First-principles data

At the LDA level, the (11-20) surface plane of wurtzite AlP (slab thickness = 3.9 Å) shows an IP of 6.13 eV.
According to HSE06, the (11-20) surface plane of HgBiAs (space group R3m, No. 160) (slab thickness = 10.0 Å) (remark: doubtful: this k-mesh is coarse for a metal) has an IP of 4.35 eV.
According to PBEsol, the (110) surface plane of HgPb2Br4 (space group C2/m, No. 12) (slab thickness = 8.4 Å) has an IP of 5.82 eV.
According to HSE06, the (11-20) surface plane of UBi2O6 (space group P-3m1, No. 164) (slab thickness = 3.9 Å) has an IP of 6.91 eV.
According to HSE06, a (001)-oriented slab of Pb2O3 (ca. 9 Å thick, outermost lead exchanged for tin) has an IP of 5.95 eV.
At the PBEsol level, the (100) surface plane of Cs4TeHI (space group I4mm, No. 107) (slab thickness = 8.5 Å) shows an IP of 2.61 eV.
According to HSE06, the (001) surface plane of ReO3-type CaZrF6 (slab thickness = 8.5 Å) has an IP of 11.31 eV.
According to r2SCAN+D3(BJ), a sheet of SbAsO3 (space group P21/c) (3 layers) has an IP of 6.01 eV.
According to HISS, the (110) surface plane of RbAgC2 (space group P4/mmm, No. 123) (slab thickness = 12.6 Å) has an IP of 6.00 eV.
According to optB88-vdW, the (100) surface plane of Tl2HgSnTe4 (space group I-42m, No. 121) (slab thickness = 8.4 Å) has an IP of 5.39 eV.
At the PBEsol level, the (010) surface plane of NaAuSe2 (space group P21/c, No. 14) (slab thickness = 16.7 Å) shows an IP of 4.63 eV.
According to PBEsol, the (100) surface plane of Hg3SSe2 (space group Cmc21, No. 36) (slab thickness = 6.4 Å) has an IP of 5.62 eV.
In experiments on In2O3 (Ia-3), the ionisation energy is 8.15 eV. At the HSE06 level, the (11-20) surface plane of In2O3 (space group R-3, No. 148) (slab thickness = 5.5 Å) shows an IP of 7.49 eV.
At the r²SCAN level, a 2D form of Au2BrI (space group P42cm, No. 101) (number of layers: 2) (remark: doubtful) shows an IP of 4.48 eV.
According to r2SCAN+D3(BJ)-ATM, the (010) surface plane of SrCa4O5 (space group C2/m, No. 12) (slab thickness = 6.8 Å) has an IP of 3.66 eV.
At the r²SCAN level, the (11-20) surface plane of SrRh2O6 (space group P-31m, No. 162) (slab thickness = 5.2 Å) shows an IP of 5.67 eV.